- SnZr$_{2}$C MAX phase: DFT-r2SCAN cohesive energy 6.43 eV per atom
- NaCaB5O6(OH)6·5H2O [P-1]: DFT-r2SCAN cohesive energy 4.70 eV per atom
- wurtzite-stannite CdCu$_{2}$SiS$_{4}$: DFT-r2SCAN cohesive energy 3.81 eV per atom
- Al$_{2}$Co$_{3}$Si$_{3}$O$_{12}$ [#230]: DFT-r2SCAN cohesive energy 5.97 eV per atom